Q: What does r²SCAN+rVV10 give for an MFM capacitor at V = 0 (film: Pca21 Hf0.5Zr0.5O2 (111), both electrodes: Ru (0001)) (6 cation planes thick, ordered alloy, hcp Ru strained to fit the film, abrupt single-domain model, polarization counted from cubic fluorite, with Sc in place of all the outermost cations and 1/2 O removed for each outermost cation at its top interface, polarized toward the top interface, at the interface that the polarization points away from) (remark: not checked against measurements)?
A: The areal density of contacts from the film's Hf to the electrode's Ru is 15.5 per nm², the shortest length of contacts from the film's Hf to the electrode's Ru is 3.00 Å and the mean length of contacts from the film's Hf to the electrode's Ru is 3.43 Å.